DFT results

r2SCAN gives Ir5 Ru1 (#65) a shortest Ir–Ir distance of 2.69 Å and a NN Ru–Ir separation of 2.69 Å.
r2SCAN gives Bi2 F4 O1 (#15) a NN Bi–O separation of 2.26 Å and a NN Bi–F separation of 2.29 Å.
r2SCAN+rVV10 predicts that C21H16N2 (#2) has a NN H–N separation of 1.01 Å, a NN C–H separation of 1.08 Å, a NN C–N separation of 1.16 Å and a shortest C–C distance of 1.38 Å.
r2SCAN+rVV10 predicts that Ba2Ag4SnSb3 (P-4m2) has a NN Ag–Sb separation of 2.74 Å, a NN Ag–Sn separation of 2.87 Å and a NN Ba–Sb separation of 3.59 Å.
r2SCAN gives Au2 Ba1 Ga1 (#62) a NN Au–Ga separation of 2.62 Å and a NN Ba–Au separation of 3.25 Å.
r2SCAN+U gives Ag2 Co1 Cu1 O4 (#10) a NN Co–O separation of 1.91 Å, a NN Cu–O separation of 1.97 Å and a NN Ag–O separation of 2.08 Å.
r2SCAN+rVV10 predicts that Ag1 Cl6 Cs2 I1 (#139) has a NN Ag–Cl separation of 2.37 Å, a NN I–Cl separation of 2.52 Å and a NN Cs–Cl separation of 3.87 Å.
r2SCAN gives Au1 Ge4 Pd3 Sr2 (#115) a NN Pd–Ge separation of 2.53 Å, a NN Au–Ge separation of 2.59 Å and a NN Sr–Ge separation of 3.36 Å.
r2SCAN predicts that Au3 Ti2 Zn1 (#164) has a NN Ti–Au separation of 2.65 Å and a NN Au–Zn separation of 2.67 Å.
r2SCAN predicts that BaAuInGa2 (Imm2) has a NN Au–Ga separation of 2.61 Å, a NN Au–In separation of 2.78 Å and a NN Ba–Ga separation of 3.49 Å.
r2SCAN predicts that Cr1 In1 S2 (#8) has a NN Cr–S separation of 2.40 Å and a NN In–S separation of 2.73 Å.
r2SCAN predicts that Ac1 F4 Fr1 (#123) has a NN Ac–F separation of 2.53 Å and a NN Fr–F separation of 3.08 Å.
r2SCAN+rVV10 gives Bi1 Rb4 S8 Tb3 (#166) a NN Tb–S separation of 2.77 Å, a NN Bi–S separation of 2.83 Å and a NN Rb–S separation of 3.27 Å.
r2SCAN gives Fe1 Ge3 La1 (#107) a NN Fe–Ge separation of 2.31 Å and a NN La–Ge separation of 3.18 Å.
r2SCAN gives Pt1 Rh1 Ru1 (#44) a NN Rh–Pt separation of 2.66 Å and a NN Ru–Rh separation of 2.68 Å.
r2SCAN gives Y3FeCo8 (R-3m) a shortest Co–Co distance of 2.37 Å, a NN Fe–Co separation of 2.50 Å and a NN Y–Co separation of 2.93 Å.